First-principles data

A complex of hydrogen in an interstitial position and tungsten incorporated on the hafnium sublattice in ordered Hf0.5Zr0.5O2 (No. 7) (net spin 1 μB at charge +2 and 2 μB at charge +1, in a metastable form at charge +2) was studied in DD-r2SCAN + one-dimensional multiphonon theory with HSE06 coupling (remark: the pair isn't bound at some charges; other routes probably dominate; such values missed their lab check badly, and real capture can be far faster), where its direct multiphonon electron capture cross-section at 300 K, charge state +2 equals 1.1e-24 cm².
Within r2SCAN + one-dimensional multiphonon theory with HSE06 coupling, C on Al's site in alpha-Al2O3 (R-3c) (net spin 1 μB at charge +2 and 0 μB at charge +1) (remark: from an extrapolated curve; such values missed their lab check badly, and real capture can be far faster) is found to have a direct MPE hole capture cross section at 300 K (initial charge +1) of 3.6e-21 cm².
A complex of a vacant nitrogen site and oxygen incorporated on the nitrogen sublattice in beta-Si3N4 (on the N site with 3 Si neighbours at a mean 1.73 Å and the N site with 3 Si neighbours at a mean 1.74 Å, net spin 0 μB at charge +2 and 1 μB at charge +1, in a metastable form at charge +1) was studied in r2SCAN + one-dimensional multiphonon theory with HSE06 coupling (remark: one charge is never the lowest (negative U); the pair isn't bound at some charges; other routes probably dominate; such values missed their lab check badly, and real capture can be far faster), where its direct MPE hole capture cross section at 300 K (initial charge +1) equals 1.2e-24 cm².
Within HSE06 + one-dimensional multiphonon theory, Si on C's site next to interstitial F in 4H-SiC (P63mc) (on the quasi-cubic site of C, net spin 0 μB at charge +3 and 1 μB at charge +2) (remark: one charge is never the lowest (negative U); the repulsion is overstated; such values missed their lab check badly, and real capture can be far faster) is found to have a direct MPE hole capture cross section at 300 K (initial charge +2) of 3.8e-21 cm², a direct MPE hole capture cross section at 150 K (initial charge +2) of 4.7e-23 cm², a direct MPE hole capture cross section at 450 K (initial charge +2) of 3e-20 cm², a direct multiphonon rate coefficient for hole capture at T = 300 K into the defect with initial charge q = +2 of 3.4e-14 cm³/s and a local Arrhenius activation energy of the cross-section for capturing a hole at charge +2, near 300 K of 0.15 eV.
Within DD-r2SCAN + one-dimensional multiphonon theory with HSE06 coupling, N on O's site next to a vacancy of Zn in InGaZnO4 (P2/m) (with its cations ordered, on the O site with 2 Ga + 2 Zn neighbours at a mean 1.99 Å, net spin 2 μB at charge +1 and 1 μB at charge 0) (remark: one charge is never the lowest (negative U); other routes probably dominate; such values missed their lab check badly, and real capture can be far faster) is found to have a direct multiphonon electron capture cross-section at 300 K, charge state +1 of 2e-16 cm².
Within r2SCAN + one-dimensional multiphonon theory with HSE06 coupling, copper incorporated on the titanium sublattice in anatase TiO2 (net spin 4 μB at charge +1 and 3 μB at charge 0) (remark: the same atoms are lower as another defect; from an extrapolated curve; other routes probably dominate; such values missed their lab check badly, and real capture can be far faster) is found to have a direct multiphonon electron capture cross-section at 300 K, charge state +1 of 5.6e-23 cm².
Within HISS + one-dimensional multiphonon theory with HSE06 coupling, a complex of a silicon interstitial and substitutional germanium in Si-I (net spin 1 μB at charge +1 and 0 μB at charge 0, in a metastable form at charge +1) (remark: it has rearranged away from the named sites; one charge is never the lowest (negative U); from an extrapolated curve; other routes probably dominate; such values missed their lab check badly, and real capture can be far faster) is found to have a direct multiphonon electron capture cross-section at 300 K, charge state +1 of 1.4e-19 cm².
Within r2SCAN + one-dimensional multiphonon theory with HSE06 coupling, a complex of a vacant oxygen site and carbon incorporated on the oxygen sublattice in beta-Ga2O3 (No. 12) (on the O site with 3 Ga neighbours at a mean 1.91 Å and the O site with 4 Ga neighbours at a mean 2.01 Å, net spin 1 μB at charge +1 and 0 μB at charge 0, in a metastable form at charge 0) (remark: one charge is never the lowest (negative U); a lower electronic state was found; the host also self-traps holes; from an extrapolated curve; such values missed their lab check badly, and real capture can be far faster) is found to have a direct MPE hole capture cross section at 300 K (initial charge 0) of 1.2e-19 cm².
A complex of tin incorporated on the gallium sublattice and iron incorporated on the gallium sublattice in wurtzite GaN (No. 186) (net spin 5 μB at charge +1 and 4 μB at charge 0, in a metastable form at charge 0) was studied in HSE06 + one-dimensional multiphonon theory (remark: other routes probably dominate; such values missed their lab check badly, and real capture can be far faster), where its direct multiphonon electron capture cross-section at 300 K, charge state +1 equals 4.8e-16 cm², its direct multiphonon electron capture cross-section at 150 K, charge state +1 equals 8.2e-16 cm², its direct multiphonon electron capture cross-section at 450 K, charge state +1 equals 4.1e-16 cm², its direct multiphonon electron capture coefficient at 300 K for the defect in charge state +1 equals 1.3e-08 cm³/s and its apparent activation energy for thermally activated electron capture, from σn(T) near 300 K, capture at charge +1 equals -0.01 eV.
A complex of a vacant oxygen site and silicon incorporated on the hafnium sublattice in baddeleyite-type HfO2 (on the O site with 3 Hf neighbours at a mean 2.08 Å, net spin 0 μB at charge 0 and 1 μB at charge -1) was studied in HSE06 + one-dimensional multiphonon theory (remark: one vibration describes it poorly; from an extrapolated curve; near or past the s-wave limit, so it only shows fast capture; such values missed their lab check badly, and real capture can be far faster), where its direct multiphonon electron capture cross-section at 300 K, charge state 0 equals 1.1e-14 cm², its direct multiphonon electron capture cross-section at 150 K, charge state 0 equals 1.1e-14 cm², its direct multiphonon electron capture cross-section at 450 K, charge state 0 equals 1.2e-14 cm², its direct multiphonon electron capture coefficient at 300 K for the defect in charge state 0 equals 1.1e-07 cm³/s and its apparent activation energy for thermally activated electron capture, from σn(T) near 300 K, capture at charge 0 equals 0.00 eV.